We ran DFT-HSE06 on the (V<sub>O</sub>–V<sub>O</sub>) defect complex in ZnO (charge +1, spin 1/2, about C1 symmetry, nucleus: Zn with 3 O at 1.95 to 1.97 Å, 5.58 Å from the atom with the most spin) (remark: this charge is never the stable one) and found that its ⁶⁷Zn quadrupolar coupling constant C<sub>Q</sub> is 22.9 MHz, its asymmetry parameter η is 0.19, its integrated spin magnetization in the atom's Voronoi volume is 0.035 electrons, its s-orbital spin population in the atom's PAW sphere is 0.008 electrons and its p-projected spin magnetization within the atom's PAW sphere is 0.008 electrons. When the (Zn<sub>Ga</sub>–Si<sub>Ga</sub>) defect complex in InGaZnO<sub>4</sub> (space group P2/m) (Ga and Zn ordered in rows, charge +1, spin 1/2, about C1 symmetry, nucleus: Zn with 5 O at 1.95 to 2.17 Å, part of the defect, 2.15 Å from the atom with the most spin) is calculated with PBEsol on HSE06 geometries (remark: the sign means little, as η is near 1), the ⁶⁷Zn quadrupolar coupling constant C<sub>Q</sub> is 13.4 MHz.